Calculations on an O atom (bonded to 2 In and 1 Ga; 3.37 Å from the defect) at an O vacancy (charge 0; the missing O was bonded to 1 In, 1 Ga and 2 Zn; nearest metals In at 1.7 Å, Zn at 1.9 Å, Zn at 2.2 Å, Ga at 2.6 Å and In at 3.6 Å) in amorphous mixed oxide of indium, gallium and zinc in the atomic proportions 3:2:1 with r2SCAN meta-GGA (remark: such values missed their lab check; a learned potential made the glass; includes a lasting rearrangement of the glass) yield a ¹⁷O quadrupole coupling constant (C_Q) of 3.32 MHz and an EFG tensor asymmetry of 0.26.

Calculations on an O atom (bonded to 2 Ga and 1 Zn at 1.83 to 2.07 Å) in amorphous oxide of Ga and Zn in the atomic ratio 1:1 (defect-free, quenched sample 6) with r2SCAN with semicore states (remark: such values missed their lab check; a learned potential made the glass) yield a ¹⁷O quadrupole coupling constant (C_Q) of 4.99 MHz.

With LAK on r2SCAN geometries, we obtain for an O atom (bonded to 1 In and 2 Ga; to 1 In and 3 Ga without the defect; 3.62 Å from the defect) at interstitial H (charge -1; as a hydroxyl; nearest metals Ga at 2.2 Å, In at 2.6 Å, Ga at 2.8 Å, Ga at 2.8 Å and Ga at 3.1 Å) in amorphous oxide of In and Ga in the atomic ratio 1:5 (remark: such values missed their lab check; a learned potential made the glass; metals trap two of the electrons, and in HSE06 such forms are almost never as stable as charge +1; includes a lasting rearrangement of the glass) a ¹⁷O quadrupole coupling constant (C_Q) of 5.25 MHz.

With LAK on r2SCAN geometries, we obtain for an O atom (bonded to 3 Ga; 3.20 Å from the defect) at interstitial H (charge +1; as a hydroxyl; nearest metals Ga at 2.4 Å, Ga at 2.5 Å, Ga at 2.9 Å, Ga at 3.0 Å and Ga at 3.0 Å) in amorphous Ga-Zn oxide (Ga:Zn = 5:1) (remark: such values missed their lab check; a learned potential made the glass) a ¹⁷O quadrupole coupling constant (C_Q) of 5.53 MHz.

Calculations on an O atom (bonded to 3 Ga; 1.90 Å from the defect) at an O vacancy holding one H (charge -1; as H on metal; the missing O was bonded to 1 In and 3 Ga; nearest metals Ga at 1.7 Å, Ga at 1.9 Å, Ga at 2.2 Å, In at 2.5 Å and Ga at 3.4 Å) in amorphous oxide of In and Ga in the atomic ratio 1:2 with LAK on r2SCAN geometries (remark: such values missed their lab check; a learned potential made the glass; it may ionize in a larger cell; metals trap two of the electrons, and in HSE06 such forms are almost never as stable as charge +1) yield a ¹⁷O quadrupole coupling constant (C_Q) of 5.23 MHz.

Calculations on an O atom (neighbours Ga at 1.86 Å (which has 4 O), Zn at 2.00 Å (4 O), In at 2.17 Å (6 O), In at 2.57 Å (4 O); 3.58 Å from the defect) at an O vacancy holding one H (charge -1; as H on metal; the missing O was bonded to 1 In and 2 Zn; nearest metals Zn at 1.2 Å, In at 1.8 Å, Zn at 2.0 Å, Zn at 3.2 Å and Zn at 3.3 Å) in amorphous In-Ga-Zn oxide (In:Ga:Zn = 2:1:3) with LAK on r2SCAN geometries (remark: such values missed their lab check; a learned potential made the glass; it may ionize in a larger cell; metals trap two of the electrons, and in HSE06 such forms are almost never as stable as charge +1) yield a ¹⁷O quadrupole coupling constant (C_Q) of 2.12 MHz and an EFG tensor asymmetry of 0.29.

With HSE06 on r2SCAN geometries, we obtain for an O atom (bonded to 2 Ga and 1 Zn; 3.13 Å from the defect) (the lower in coupling of 2 such) at an O vacancy holding two H (charge +2; as one H on metal and a hydroxyl; the missing O was bonded to 2 Ga and 2 Zn; nearest metals Ga at 1.9 Å, Zn at 1.9 Å, Ga at 2.4 Å, Zn at 2.5 Å and Zn at 3.3 Å) in amorphous oxide of Ga and Zn in the atomic ratio 2:1 (remark: such values missed their lab check; a learned potential made the glass) a ¹⁷O quadrupole coupling constant (C_Q) of 4.83 MHz.

With LAK on r2SCAN geometries, we obtain for an O atom (bonded to 1 Ga and 3 Zn at 1.85 to 2.22 Å) in amorphous oxide of Ga and Zn in the atomic ratio 1:5 (defect-free, quenched sample 3) (remark: such values missed their lab check; a learned potential made the glass) a ¹⁷O quadrupole coupling constant (C_Q) of 2.49 MHz.

Calculations on an O atom (bonded to 3 In at 2.03 to 2.16 Å) in amorphous oxide of In and Ga in the atomic ratio 3:1 (defect-free, quenched sample 7) with r2SCAN with semicore states (remark: such values missed their lab check; a learned potential made the glass) yield a ¹⁷O quadrupole coupling constant (C_Q) of 6.29 MHz.

With r2SCAN with semicore states, we obtain for an O atom (bonded to 2 In and 2 Ga at 1.85 to 2.49 Å) in amorphous oxide of In and Ga in the atomic ratio 1:1 (defect-free, quenched sample 7) (remark: such values missed their lab check; a learned potential made the glass) a ¹⁷O quadrupole coupling constant (C_Q) of 3.49 MHz.

With HSE06 on r2SCAN geometries, we obtain for an O atom (bonded to 3 Ga; 3.11 Å from the defect) at interstitial H (charge +1; as a hydroxyl; nearest metals Ga at 2.2 Å, Zn at 2.4 Å, Ga at 2.7 Å, In at 2.8 Å and In at 2.9 Å) in amorphous mixed oxide of indium, gallium and zinc in the atomic proportions 1:4:1 (remark: such values missed their lab check; a learned potential made the glass) a ¹⁷O quadrupole coupling constant (C_Q) of 6.10 MHz.

With r2SCAN meta-GGA, we obtain for an O atom (bonded to 1 In, 1 Ga and 1 Zn; to 1 In, 1 Ga and 2 Zn without the defect; 2.11 Å from the defect) at an O vacancy (charge +2; the missing O was bonded to 1 In and 2 Zn; nearest metals Zn at 2.0 Å, Zn at 2.4 Å, In at 2.7 Å, Ga at 3.1 Å and Ga at 3.5 Å) in amorphous In-Ga-Zn oxide (In:Ga:Zn = 1:1:2) (remark: such values missed their lab check; a learned potential made the glass) a ¹⁷O quadrupole coupling constant (C_Q) of -3.84 MHz and an EFG tensor asymmetry of 0.86.

Calculations on an O atom (bonded to 1 In and 2 Ga at 1.84 to 2.26 Å) in amorphous mixed oxide of indium, gallium and zinc in the atomic proportions 2:3:1 (defect-free, quenched sample 3) with LAK on r2SCAN geometries (remark: such values missed their lab check; a learned potential made the glass) yield a ¹⁷O quadrupole coupling constant (C_Q) of 5.88 MHz.

Calculations on an O atom (bonded to 2 In and 1 Zn at 1.98 to 2.10 Å) in amorphous mixed oxide of indium, gallium and zinc in the atomic proportions 1:2:1 (defect-free, quenched sample 5) with r2SCAN with semicore states (remark: such values missed their lab check; a learned potential made the glass) yield a ¹⁷O quadrupole coupling constant (C_Q) of 5.65 MHz.

With LAK on r2SCAN geometries, we obtain for an O atom (bonded to 1 In and 3 Zn at 1.99 to 2.17 Å) in amorphous oxide of In and Zn in the atomic ratio 1:2 (defect-free, quenched sample 7) (remark: such values missed their lab check; a learned potential made the glass; the sign means little, as η is near 1) a ¹⁷O quadrupole coupling constant (C_Q) of -3.02 MHz.

With LAK on r2SCAN geometries, we obtain for an O atom (bonded to 2 In and 1 Zn; to 3 In and 1 Zn without the defect; 3.34 Å from the defect) at interstitial H (charge -1; as a hydroxyl; nearest metals Zn at 2.4 Å, In at 2.6 Å, In at 2.7 Å, Zn at 2.8 Å and In at 2.9 Å) in amorphous oxide of In and Zn in the atomic ratio 2:1 (remark: such values missed their lab check; a learned potential made the glass; it may ionize in a larger cell; metals trap two of the electrons, and in HSE06 such forms are almost never as stable as charge +1; includes a lasting rearrangement of the glass) a ¹⁷O quadrupole coupling constant (C_Q) of 3.00 MHz.